First-principles data

According to r2SCAN, 8H-SiC (-1.5% uniaxial strain along [0001]) has a mean transverse normal strain of 0.129 %. According to r2SCAN, rhombohedral ordered PbS0.6Se0.4 (R-3m) (-1.5% uniaxial strain along [0001]) has a mean transverse normal strain of 0.513 %. According to HSE06+D3, trigonal Mg2H2O3 (P-3m1) (-2% uniaxial strain along [11-20]) has a mean transverse normal strain of 0.405 %. At the r2SCAN level, tetragonal Cs2PbCl2At2 (I4/mmm) (-1% uniaxial strain along [110]) shows a mean transverse normal strain of 0.282 %. According to r2SCAN, tetragonal MoPdNi2Ge2 (P4mm) (-1.5% uniaxial strain along [001]) has a mean transverse normal strain of 0.637 %. According to r2SCAN, rhombohedral VB2 (R-3m) (-1.6% uniaxial strain along [0001]) has a mean transverse normal strain of 0.262 %. According to r2SCAN, rhombohedral InGaPSb (R3m) (+2.4% uniaxial strain along [0001]) has a mean transverse normal strain of -0.498 %. According to r2SCAN, tetragonal Sc8Zr2ZnHg (I4/mmm) (+1% uniaxial strain along [110]) has a mean transverse normal strain of -0.282 %. At the r2SCAN level, TiTa2Nb3 (P4/mmm) (+3% uniaxial strain along [110]) shows a mean transverse normal strain of -1.167 %. At the r2SCAN level, tetragonal V2SiO5 (I41/amd) (-1.5% uniaxial strain along [001]) shows a mean transverse normal strain of 0.383 %. According to PBEsol, trigonal NaLiBe2Sb2 (P-3m1) (+1.2% uniaxial strain along [11-20]) has a mean transverse normal strain of -0.276 %. At the HSE06+D3 level, β-InSe (P63/mmc) (+1% uniaxial strain along [1-100]) shows a mean transverse normal strain of -0.321 %.